First-principles data

Task: estimate the r2SCAN+rVV10 result for tricarbonyl(trimethylenemethane)ruthenium adsorbed on a full inhibitor layer of 3-hexyne (bound by hexyne + H* → C6H11*; 2.7 per nm²) on amorphous MoO3 with 4.1 OH per nm² (a model of molybdenum's native oxide) (1.46 nm² cell) (remark: one patch of a glass that a learned potential made).
Answer: minimum interatomic distance between H of the adsorbed molecule and O of the substrate surface 2.33 Å, Ru height of the precursor above the pristine layer's top heavy atom 1.1 Å and adsorbate net charge from Bader analysis -0.01 e